First-principles data

Compound, Symmetry, System, Theory, Remark, Result
β-Si3N4(0001) with a mixed termination of 6.0 NH2 nm⁻² and 6.0 NH nm⁻², -, "etch step (*N)2(*NH)Sn(NH2) + HCl(g) → (*N)2(*NH)SnCl + NH3(g) (HCl replacing NH2; Sn in place of the reacting Si atom), A_cell = 1.50 nm²", transition-state theory on HSE06-D3(BJ)//r2SCAN+rVV10 with a ωB97M-V cluster correction, r2SCAN+rVV10 missed its lab check on barriers; a higher saddle may lie on the way; the saddle covers only a later part of the step, lg(k/s⁻¹) for surmounting the energy barrier from the path's initial geometry at 25 °C 8.7; lg(k/s⁻¹) for surmounting the energy barrier from the path's initial geometry at 250 °C 10.6; lg(k/s⁻¹) for surmounting the energy barrier from the path's initial geometry at 600 °C 11.7
bare Pt(111), -, "Cl atom (in Cl3Si; bonded to Si; one of 3 alike) of the adsorbed product of the step SiCl4 → SiCl3* + Cl*, coverage 0.94 per nm²", RPBE ΔSCF on r2SCAN+rVV10 geometries, "its lab check passed, but had no case like this; the program warned about the relaxation's electronic state; the product may have lower forms", "binding energy of the Cl 2p3/2 photoemission line (zero at the Fermi level, calibrated using one measured line) 198.71 eV"
"hydroxylated rutile SnO2(110), with 4.7 terminal OH and 4.7 bridging OH per nm²", -, "reaction O-GaCl2* + H2O → O-GaCl(OH)* + HCl (co-reactant's ligand exchange; following O-H* + GaCl3 → O-GaCl2* + HCl; the grafted Ga is bonded to one O and one OH of the surface), 1.29 nm² cell", rev-vdW-DF2//r2SCAN+rVV10, not checked against measurements; sensitive to the slab's thickness, "E_ads of the unreacted molecule (negative = bound) -0.72 eV; net reaction energy including product desorption, from separated reactants to separated products 0.38 eV; best-site reaction energy including product desorption, from separated reactants to separated products (best of the sites found) 0.24 eV; reaction energy from separated reactants to adsorbed products, before desorption 0.12 eV; desorption energy of the gas-phase product 0.26 eV"
near-interfacial C atom occupying one Si site in a stack of SiO2 on the polar planes of 4H-SiC, -, "in the 4H-SiC, 3.8 Å away from interface 2 with SiO2, C face (000-1)", HISS, one site in one model; shallow levels aren't counted, energetically favoured defect charge q throughout the energy gap of 4H-SiC 0.00 e
adsorbate-free Pd(111), -, "Cl atom (in Cl3Ti; bonded to Ti, and to Pd of the surface; one of 3 alike) of the adsorbed product of the step TiCl4 → TiCl3* + Cl*, adsorbed at a surface density of 0.95 × 10¹⁴ per cm²", PBEsol ΔSCF on r2SCAN+rVV10 geometries, "its lab check passed, but had no case like this; the product may have lower forms", "binding energy of the Cl 2p3/2 photoemission line (zero at the Fermi level, calibrated using one measured line) 198.17 eV"
amorphous In-Ga-Zn oxide (In:Ga:Zn = 1:4:1), -, "O atom (neighbours Ga at 1.80 Å (which has 4 O), Ga at 1.92 Å (6 O), Ga at 1.93 Å (5 O)), defect-free, quenched sample 2, 1 eV broadening, energy scale calibrated to ZnO's measured peak", r2SCAN with half a core hole, not checked against measurements; a learned potential made the glass, "σ_peak (O K-edge absorption, 1st of 2 peaks) 0.70 Mb; O K-edge XANES peak height (absolute cross section, 2nd of 2 peaks) 1.07 Mb"
hexagonal gallium nitride, -, "(P_N–Mn_Ga) defect complex, charge 0, spin 2, about C3v symmetry, nucleus: Ga with 4 N at 1.92 to 1.96 Å, 3.25 Å from the atom with the most spin, mean of 6 alike", PBEsol on HSE06 geometries, -, nuclear quadrupole coupling constant (NQCC) of gallium-69 -7.03 MHz; atomic spin population (Voronoi partitioning) 0.014 electrons
RuAl (ruthenium aluminide), "Pm-3m, No. 221", F at a vacancy of Ru near Ru on Al's site, RPBE, not checked against measurements; it's magnetic in only some functionals, formation energy referenced to F substituting for Al -1.58 eV